Calculated properties

Q: What does PBEsol on HSE06 geometries give for the vacancy–H complex (V_O–H_i) in monoclinic ZrO2 (charge -2, spin 1/2, on the O site with 4 Zr at a mean 2.21 Å, about C1 symmetry, nucleus: Zr with 6 O at 2.11 to 2.29 Å, with the most spin) (remark: not checked against measurements)?
A: The quadrupolar coupling constant of ⁹¹Zr is -28.9 MHz.

Task: estimate the HSE06 result for Fe on Hf's site in HfZrO4 (space group Pc) (polar orthorhombic phase, Hf and Zr in alternate (001) planes, charge 0, spin 3, about C1 symmetry, nucleus: Zr with 7 O at 2.02 to 2.29 Å, 3.69 Å from the atom with the most spin) (remark: not checked against measurements; a lower, rearranged state exists).
Answer: quadrupolar coupling constant of ⁹¹Zr 21.9 MHz and asymmetry of the EFG tensor 0.84